Calculated properties

perovskite-type BaZrO3 in which cadmium replaces 1 of the barium atoms in 8 formula units (σ = 0, SG Pm) was studied in r2SCAN+rVV10 (remark: not checked against measurements), where its normalized projection of the VBM onto O atoms equals 0.99, its fractional contribution of cadmium to the conduction band edge equals 0.60, its fractional contribution of oxygen to the conduction band edge equals 0.28 and its fractional contribution of zirconium to the conduction band edge equals 0.10. Within DFT-r2SCAN, migration of the Fe interstitial in hexagonal vanadium aluminum carbide (P63/mmc) is found to have a μ(Fe) at the transition state of 1.95 μ_B, a saddle-point relaxation volume of 12.9 Å^3, a minimum Fe-Al distance at the transition state of 2.16 angstrom and a minimum Fe-V distance at the transition state of 2.35 angstrom. Within PBE0-D3(BJ)//ωB97X-D3(BJ), the gas-phase ligand-exchange reaction WBr5 + BCl3 → WBr4Cl + BBrCl2 (remark: not checked against measurements; strong spin-orbit coupling is left out) is found to have a H(TS) − H(separated reactants) at 298 K, doublet path, step 2 of 2 of 12.1 kJ/mol. Within r2SCAN molecular dynamics, one impact of a neutral 50 eV Ar atom on restructured variant of non-crystalline Si3N4 carrying both NH and F (incident at 55° from the normal, on a line that passes 0.90 Å from H 0.7 Å above the top and 0.89 Å from N at the top, slab at 0 K, depths below the host's highest atom, negative above it) (remark: one trajectory, not a mean; a learned potential made the glass) is found to have a substrate kinetic energy Ek at 0.8 fs of 0.00 eV, a substrate kinetic energy Ek at 5 fs of 0.00 eV, a substrate kinetic energy Ek at 9.2 fs of 0.00 eV, a substrate kinetic energy Ek at 13.4 fs of 0.03 eV, a substrate kinetic energy Ek at 17.7 fs of 0.91 eV and a substrate kinetic energy Ek at 21.9 fs of 5.48 eV. Within DFT-PBEsol, a Ga interstitial (Ga_i) in zinc-blende ZnS (F-43m) (at the global minimum of its migration energy profile) (remark: a rival form or path lies close; not checked against measurements) is found to have an Ω_rel for q = +3 with EF at the valence-band maximum of 29.7 Å^3 and a defect relaxation volume in charge state +3 at EF = E_CBM of 56.0 Å^3. The reaction WF5* → WF4* + F* (further dissociation; following WF6 → WF5* + F*; the grafted W is bonded to three Rh of the surface) on adsorbate-free Rh(111) (A = 0.99 nm² per surface cell) was studied in r2SCAN+rVV10 (remark: r2SCAN+rVV10's magnetism here may be an artefact), where its transition-state interatomic distance of the W–F bond broken in the reaction equals 2.63 angstrom and its lower bound on the magnitude of the imaginary frequency at the transition state equals 112 cm^-1. Si2Cl6* on Co/Si-terminated CoSi(100) precovered with 2.6 CH2CHCH2/nm² (in-plane cell area 1.17 nm²) was studied in rev-vdW-DF2 (remark: it may split as it lands), where its net QTAIM charge on the adsorbate equals -0.70 e, its adsorption-induced work function shift Δφ equals 0.91 eV and its highest-frequency harmonic mode of the adsorbate equals 550 cm^-1. Within HSE06 on r2SCAN+rVV10 geometries, the tetragonal polymorph of HfO2 (P42/nmc) with 3.12% of its cation sites taken by Sc and 3.12% by P (σ = 0, single SQS configuration, Hf30ScPO64) (remark: the same calculation in r2SCAN+rVV10 missed its lab check) is found to have an energy relative to the polar orthorhombic Pca2_1 phase of -4.3 meV per formula unit. Ga on Zr's site next to La on Zr's site in monoclinic ZrO2 (P21/c) (in its lowest form at each charge) was studied in DFT-HSE06 (remark: not checked against measurements), where its lowest principal value of the elastic dipole tensor for q = -2, EF = E_VBM (positive = expansive) equals 4.5 eV, its intermediate principal value of the elastic dipole tensor (positive = expansive) for charge state -2, Fermi level at the VBM equals 10.4 eV and its largest elastic dipole eigenvalue at charge -2, Fermi energy at the valence-band maximum (positive if the lattice expands) equals 26.2 eV. A Ga atom (bonded to 4 O at 1.78 to 1.87 Å) in amorphous In-Ga-Zn-O (In:Ga:Zn = 1:2:1) (pristine structure from quench run 5) was studied in HSE06 on r2SCAN geometries (remark: such values missed their lab check; a learned potential made the glass), where its C_Q(⁷¹Ga) equals 19.7 MHz. thermal ALD of Ru on Ru(0001) from Ru(cymene)(tmm), then HCOOH (doses: 10 Pa for 2 s then 100 Pa for 10 s, with 5 s purges, cymene: p-cymene, tmm: trimethylenemethane) was studied in a mean-field microkinetic model on optB88-vdW//rev-vdW-DF2 (worse than guessing on published processes) (remark: this model missed its lab check; the model has no sink for the precursor's carbon, so any that stays limits growth; no growth of Ru, with solid C favoured; that may be false, as this functional puts deposition too far uphill), where its net Ru atom uptake per ALD cycle at 300 °C equals 0.035 atoms/nm². An I atom (bonded to C, and to 2 Co of the surface) of intact adsorbed EtI on clean (0001) surface of cobalt (surface coverage 1.19 nm⁻²) was studied in r2SCAN ΔSCF on r2SCAN+rVV10 geometries (remark: not checked against measurements; at best metastable, as a reacted form is lower), where its core-level I 3d5/2 binding-energy shift (relative to I bonded to C in gaseous EtI, after adding the adsorbate-free surface's work function) equals -0.70 eV, its initial-state part of the I 3d5/2 shift (relative to I bonded to C in gaseous EtI, after adding the adsorbate-free surface's work function) equals 2.51 eV and its final-state (screening) part of the I 3d5/2 shift (relative to I bonded to C in gaseous EtI, after adding the adsorbate-free surface's work function) equals -3.21 eV. Within DFT-r2SCAN, Fe on Nb's site in Nb4N3 (I4/mmm) (the lowest of the inequivalent sites) is found to have a Bader charge on Fe of 0.73 e, an atomic magnetic moment of iron of 3.10 μ_B, a trace of the relaxation volume tensor of -2.2 Å^3, a nearest Fe–N separation of 2.21 angstrom and a nearest Fe–Nb separation of 2.82 angstrom. An O atom (bonded to 2 In and 2 Zn; 3.56 Å from the defect) (the lower in coupling of 2 such) at an O vacancy (charge +2; the missing O was bonded to 1 In and 2 Zn; nearest metals Zn at 2.0 Å, Zn at 2.1 Å, In at 2.2 Å, Zn at 3.4 Å and Zn at 3.6 Å) in amorphous ternary oxide containing indium and zinc in a mole ratio of 1 to 1 was studied in HSE06 on r2SCAN geometries (remark: such values missed their lab check; a learned potential made the glass; the sign means little, as η is near 1), where its ¹⁷O QCC (C_Q) equals -1.36 MHz. aqueous hydrolysis of Si(OH)3-OH at the Si–O linkage (1 further explicit water, in pure water, an alternative to the lowest path found, associative path) was studied in LC-ωPBE-D3(BJ)/SMD//B3LYP-D4 (remark: this method missed its lab check), where its largest free energy barrier at 25 °C measured from the reactants or any preceding minimum equals 105.7 kJ/mol. Within PBEsol (partly with r2SCAN force constants) + T-matrix, As on Zn's site in wurtzite ZnO (P63mc) (charge +3) (remark: not checked against measurements; the defect's scattering is probably a little low; a charged defect's resonance can depend on the cell's size) is found to have a lowest resonance frequency of phonon scattering from scattering phase shifts, sharp and broad resonances alike of 2.3 THz. Zr on Y's site next to interstitial O in cubic Y2O3 (Ia-3) (charge 0, spin 1/2, on the Y site with 6 O at a mean 2.28 Å, about C1 symmetry, nucleus: Y with 7 O at 2.24 to 2.48 Å, 2.3 Å from the atom with the most spin) was studied in DD-PBE0 on HSE06 geometries (remark: this charge is never the stable one; the isotropic part lacks core polarization), where its isotropic HFCC of ⁸⁹Y equals 7.99 MHz and its Y-89 axial HFCC b (A∥ = a_iso + 2b) equals -0.68 MHz. Within HSE06//r2SCAN+rVV10, the removal of one surface atom as H2O(g) on HCl-covered rutile GeO2(110) (2.8 HCl/nm², initially bare) (surface area of 1.07 nm² per cell) (remark: not checked against measurements; an upper bound; sensitive to the slab's thickness) is found to have an energy required for removal at the least strongly held site found, any ligands being taken from the surface of 3.03 eV. Within harmonic transition-state theory on RPBE//rev-vdW-DF2, the reaction SiH2Cl2* → SiHCl2* + H* on Si-terminated PtSi(011) (axes b < a < c) precovered with 3.8 CH3 per nm² (in-plane cell area 1.58 nm²) (remark: the reactant is unbound in this method, so this means little) is found to have a log10(kf/s⁻¹) at 200 °C of 8.6, a log10(kf/s⁻¹) at 300 °C of 9.2 and a log10(kf/s⁻¹) at 400 °C of 9.6. An In dopant on a Zn site (InZn) in zinc-blende ZnTe (defects of charge +1 at 1×10²⁰ cm⁻³, 300 K, single-mode relaxation time approximation, no scattering by free electrons or holes) was studied in HSE06 (partly with r2SCAN force constants) + T-matrix and Boltzmann transport (remark: the same calculation in r2SCAN missed its lab check on dopants that give free carriers; the defect's scattering is probably a little low; the change in the bonds probably reaches beyond the atoms calculated), where its frequency below which phonons carry 50% of the heat equals 0.95 THz and its phonon mean free path ℓ at which the normalised accumulated κ is 50% equals 420 nm. Ir(acac)3 adsorbed on Ir(211) precovered with 4.4 Al per nm² (1.82 nm² cell, acac: acetylacetonate) was studied in r2SCAN+rVV10//rev-vdW-DF2 (remark: the same calculation in rev-vdW-DF2 missed its lab check on clean surfaces), where its adsorption energy ΔE_ads (exothermic negative) equals -3.77 eV and its change in adsorption energy relative to the clean surface (positive = weaker binding) equals 0.22 eV. The band of the Si-C stretch of CH3 bonded to Si (mixed with the wag of SiH2 bonded to C and Si; one mode per cell) at the reacting site after the step SiH3CH3(g) → SiH2CH3* + H* (at the two atoms of one dimer (bare Si and bare Si)) on clean Si0.5Ge0.5(001)-2×1 (2.5 nm² cell) was studied in rev-vdW-DF2 (remark: the product may have lower forms), where its ν̃_harm equals 685 cm^-1. CH3C(CH3)NCCH2 adsorbed on the Al/Cu-terminated (001) surface of η2-CuAl, indexed with b < c < a was studied in optB88-vdW//rev-vdW-DF2 (remark: the same calculation in rev-vdW-DF2 missed its lab check), where its formation energy taking CH4(g), NH3(g) and H2(g) as reference states equals 4.18 eV. A Ga atom (bonded to 4 O; 3.97 Å from the defect) at an O vacancy holding one H (charge +1; as H on metal; the missing O was bonded to 3 Ga and 1 Zn; nearest metals Ga at 1.7 Å, Ga at 2.1 Å, Ga at 2.3 Å, Zn at 2.8 Å and Ga at 3.5 Å) in amorphous ternary oxide containing gallium and zinc in a mole ratio of 5 to 1 was studied in HSE06 on r2SCAN geometries (remark: such values missed their lab check; a learned potential made the glass), where its C_Q(⁷¹Ga) equals 21.9 MHz.